First-principles data

1. NbWAlC (P63mc), Cd substituting for Al, 1 in 8: r2SCAN density of electronic states g(E) within roughly 0.4 eV on either side of the Fermi level 0.406 states/eV per atom
2. ordered Al₀.₇₅In₀.₂₅ (No. 139), Al-site Sn (site 2 of 2), substitution level 1/24: PBEsol density of electronic states g(E) within roughly 0.4 eV on either side of the Fermi level 0.442 states/eV per atom
3. NiVSi (No. 216), neutral Ni-on-Si antisite defect, 24-atom supercell: PBEsol (remark: doubtful) density of electronic states g(E) within roughly 0.4 eV on either side of the Fermi level 0.767 states/eV per atom, spin polarisation near the Fermi level 34.16 %
4. Sn₃Ge₃P₂N₆ (No. 174): PBEsol density of electronic states g(E) within roughly 0.4 eV on either side of the Fermi level 0.173 states/eV per atom, highest Gamma-point phonon wavenumber of the calculated cell 763.6 cm-1
5. Pt₂CoSi₆ (No. 71): PBE density of electronic states g(E) within roughly 0.4 eV on either side of the Fermi level 0.189 states/eV per atom
6. Zr₄HfCN₄ (No. 160): WC density of electronic states g(E) within roughly 0.4 eV on either side of the Fermi level 0.300 states/eV per atom
7. RuCuAl4 (P4/nmm): WC density of electronic states g(E) within roughly 0.4 eV on either side of the Fermi level 0.423 states/eV per atom
8. Ti₂CN (No. 59), Ti-site Pb (next to 2 C and 4 N), Pb doping level: 25%: PBEsol density of electronic states g(E) within roughly 0.4 eV on either side of the Fermi level 0.398 states/eV per atom
9. In4Ga4Se6TeS (Amm2): PBEsol density of electronic states g(E) within roughly 0.4 eV on either side of the Fermi level 0.069 states/eV per atom
10. cobalt(II) telluride (No. 194): PBEsol density of electronic states g(E) within roughly 0.4 eV on either side of the Fermi level 0.979 states/eV per atom
11. W₃NbS₂Se₆ (No. 156), Se-site P (site 1 of 6), substitution level 1/18: r2SCAN+D3(BJ) density of electronic states g(E) within roughly 0.4 eV on either side of the Fermi level 0.298 states/eV per atom
12. ordered W₀.₂₅Mo₀.₇₅ (No. 65), Mo-site Ta (next to 8 Mo), Ta doping level: 8.33%: PBEsol (remark: doubtful: the k-mesh, or the interpolation on it, may be too coarse) density of electronic states g(E) within roughly 0.4 eV on either side of the Fermi level 0.534 states/eV per atom
13. MoWGe₂Si₂ (No. 38), W-site Hf, Hf doping level: 25%: r2SCAN density of electronic states g(E) within roughly 0.4 eV on either side of the Fermi level 0.217 states/eV per atom
14. FeLiP (No. 129): PBEsol density of electronic states g(E) within roughly 0.4 eV on either side of the Fermi level 0.557 states/eV per atom
15. hafnium ditelluride (No. 164): PBE density of electronic states g(E) within roughly 0.4 eV on either side of the Fermi level 0.257 states/eV per atom
16. WNbS₂Se₂ (No. 187), Se-site Br, Br doping level: 25%: LDA density of electronic states g(E) within roughly 0.4 eV on either side of the Fermi level 0.235 states/eV per atom
17. Mo₃TaS₄Se₄ (No. 156), neutral Se vacancy defect (site 1 of 4), 36-atom supercell: rev-vdW-DF2 density of electronic states g(E) within roughly 0.4 eV on either side of the Fermi level 0.242 states/eV per atom
18. Ti2VN3 (I4/mmm), Co substituting for V, 1 in 5: BLYP density of electronic states g(E) within roughly 0.4 eV on either side of the Fermi level 0.589 states/eV per atom
19. ordered Hf₀.₅Zr₀.₅C (No. 166), +1% in-plane biaxial strain, (0001)-oriented (pseudocubic {111}): LDA density of electronic states g(E) within roughly 0.4 eV on either side of the Fermi level 0.160 states/eV per atom
20. TaSiAs (P4/nmm): r2SCAN density of electronic states g(E) within roughly 0.4 eV on either side of the Fermi level 0.221 states/eV per atom
21. TiZrHfN₃ (No. 156), neutral Hf vacancy defect, 24-atom supercell: PW91 density of electronic states g(E) within roughly 0.4 eV on either side of the Fermi level 0.315 states/eV per atom
22. NiCoSi₄ (No. 166): rSCAN density of electronic states g(E) within roughly 0.4 eV on either side of the Fermi level 0.173 states/eV per atom
23. ordered Hf₀.₇₅Zr₀.₂₅N (No. 44), Hf-site Pb (site 1 of 2), Pb doping level: 16.7%: LDA density of electronic states g(E) within roughly 0.4 eV on either side of the Fermi level 0.286 states/eV per atom
24. ordered SnS₁.₂₅Te₀.₇₅ (No. 8): r2SCAN density of electronic states g(E) within roughly 0.4 eV on either side of the Fermi level 0.202 states/eV per atom
25. NbZrCN (No. 123): r2SCAN+rVV10 density of electronic states g(E) within roughly 0.4 eV on either side of the Fermi level 0.371 states/eV per atom
26. ordered W₀.₆Mo₀.₄Si₂ (No. 12), Si-site Al (site 3 of 5), Al doping level: 10%: PW91 density of electronic states g(E) within roughly 0.4 eV on either side of the Fermi level 0.208 states/eV per atom
27. Si₄Ge₃C (No. 215), Ge-site P, substitution level 1/12: r2SCAN density of electronic states g(E) within roughly 0.4 eV on either side of the Fermi level 0.115 states/eV per atom
28. Al₅GaN₃As₃ (No. 156): PBE+rVV10L density of electronic states g(E) within roughly 0.4 eV on either side of the Fermi level 0.087 states/eV per atom
29. B35 iron germanide: PBE density of electronic states g(E) within roughly 0.4 eV on either side of the Fermi level 0.823 states/eV per atom, spin polarisation near the Fermi level -47.01 %, maximum site-projected spin moment 1.405 Bohr magnetons; vs experiment: ordered moment 1.67 μB (hexagonal, for Fe, 4.2 K)
30. LaCa₄Sr₃ (No. 229): PBEsol density of electronic states g(E) within roughly 0.4 eV on either side of the Fermi level 1.457 states/eV per atom, modulus of rigidity (Hill average) 9.55 GPa, polycrystalline Young's modulus (Hill) 24.19 GPa, highest Gamma-point phonon wavenumber of the calculated cell 148.7 cm-1, SrCa–CaLa mixing energy (Pm-3m endmembers as reference) 22.86 meV atom⁻¹
31. CsTaTe3 (P63/mmc), Rb substituting for Cs, 1 in 6: PBEsol (remark: doubtful: the cells may differ in a second way, such as a distortion that only some of them made, so their differences needn't come from the stated change) density of electronic states g(E) within roughly 0.4 eV on either side of the Fermi level 0.395 states/eV per atom
32. hexagonal niobium diboride, ε_biaxial = +1.2%, strain plane (0001): PBEsol density of electronic states g(E) within roughly 0.4 eV on either side of the Fermi level 0.318 states/eV per atom